ordered LaSi0.125Ge0.875 in Cm by PET-MAD-S 1.6 (machine-learned potential) => bulk modulus 56 GPa
yttrium aluminum indium telluride YAl2In3Te6 in C2/m by PET-OMAD-S (machine-learned potential) => bulk modulus 36 GPa
Cs2Rb3CuSb2 in R3m by SevenNet-0 (machine-learned potential) => bulk modulus 17 GPa
MgY5Sc4 in P4/mmm by DFT (PBEsol) => bulk modulus 46 GPa
ordered Mg0.5Cd0.5Se0.25Te0.75 in Amm2 by DFT-LDA => bulk modulus 48 GPa
iridium cobalt germanide IrCoGe2 in P4/mmm by PET-OMat-S (machine-learned potential) => bulk modulus 157 GPa
cesium rubidium palladium hydride CsRbPdH4 in P-4n2 by DFT (PBEsol) => bulk modulus 14 GPa
ordered Cs0.5K0.5O4Br in R-3m by SevenNet-l3i5 (machine-learned potential) => bulk modulus 13 GPa